{"compound": "Ba₃InO₄F", "space_group": "No. 140", "method": "HSE06", "calculated band gap [eV]": 4.75}